We ran r²SCAN+DMFT on the frontier bands at 600 K, paramagnetic on O5VY2 (space group C2/c, #15) and found that its calculated paramagnetic-state energy gap from dynamical mean-field theory applied to the frontier bands is 2.7 eV and its long-lived local moment from DMFT on the frontier bands is 1 μB.

We ran r²SCAN+DMFT on the frontier bands at 600 K, paramagnetic on VP2O7 (space group P21) and found that its calculated paramagnetic-state energy gap from dynamical mean-field theory applied to the frontier bands is 3.1 eV and its long-lived local moment from DMFT on the frontier bands is 1 μB.